Calculated properties

crystal & case & functional & remark & q(E$_{F}$ = E$_{VBM}$), a-ZrO$_{2}$ [e] & stable charge state at the CBM of amorphous ZrO$_{2}$ [e] \\
\hline
oxygen vacancy (V_O) close to the interface between amorphous ZrO$_{2}$ and amorphous Al$_{2}$O$_{3}$ & a-ZrO$_{2}$ side, 3.1 Å from interface 2, site with 2 Zr nearest neighbors & TASK & one site in one model; shallow levels aren't counted; a lower structure may be missing & 2 & 0.00 \\